When LaFe3Si2 (space group #191) ((0001) in-plane biaxial strain of +1.2%) is calculated with rSCAN, the atomic volume is 15.6 Å3/atom. We ran SevenNet-0 (machine-learned potential) on YCu3Se3 (space group #148) and found that its atomic volume is 20.0 Å3/atom.